Compound & Case & Functional & Result \\
\hline
prereaction complex for gas-phase formation of WHCl(CO)5 from W(CO)5 and HCl by oxidative addition (OA) & singlet spin state & ωB97X-D3(BJ) & chlorine–hydrogen distance for the bond that the reaction cleaves 1.29 Å; Mayer bond order of the reaction's scissile Cl–H bond 0.94; distance between the W and Cl atoms that become bonded in the reaction 2.64 Å; MBO(W–Cl) for the bond formed during the reaction 0.34; distance between the W and H atoms that become bonded in the reaction 3.21 Å; MBO(W–H) for the bond formed during the reaction 0.00 \\
transition state for gas-phase oxidative addition of HCl to IrCl3 to give IrHCl4 & triplet channel & ωB97X-D3(BJ) & r(Cl–H) for the bond being broken 1.73 Å; Mayer bond index of the breaking Cl···H bond 0.33; r(Ir–Cl) for the bond being formed 2.36 Å; Mayer's bond order for the nascent iridium-chlorine bond 0.70; r(Ir–H) for the bond being formed 1.62 Å; Mayer's bond order for the nascent iridium-hydrogen bond 0.65 \\